| Formula | Case | Functional | Remark | Nuclear quadrupole coupling constant C_Q of ¹⁷O [MHz] | EFG asymmetry parameter η |
|---|---|---|---|---|---|
| amorphous InGaO_x (In/Ga = 1/5) | O atom (bonded to 1 In and 2 Ga at 1.78 to 2.11 Å), pristine structure from quench run 3 | DFT-r2SCAN | such values missed their lab check; a learned potential made the glass | 5.70 | 0.14 |
| amorphous In-Ga-Zn oxide (In:Ga:Zn = 1:2:1) | O atom (of a hydroxyl; neighbours Ga at 1.89 Å (which has 5 O), Zn at 2.00 Å (4 O); H at 0.976 Å; 0.98 Å from the defect) at interstitial H (charge +1; as a hydroxyl; nearest metals Ga at 2.4 Å, Zn at 2.6 Å, Ga at 2.7 Å, Ga at 3.3 Å and In at 3.4 Å) | HSE06 on r2SCAN geometries | such values missed their lab check; a learned potential made the glass; the sign means little, as η is near 1 | -6.12 | 0.94 |